Computed values

formula & case & functional & Hirshfeld charge on the Mo in the first reactant [e] & B-Cl distance (reacting bond in the second reactant) [Å] & B-Cl Mayer bond order (reacting bond in the second reactant) & Hirshfeld charge on the B in the second reactant [e] \\
\hline
gas-phase addition MoO2(acac)2 + BCl3 → MoO(BCl2O)(acac)2Cl & acac: acetylacetonate & ωB97X-D3(BJ) & 0.93 & 1.74 & 1.33 & 0.16 \\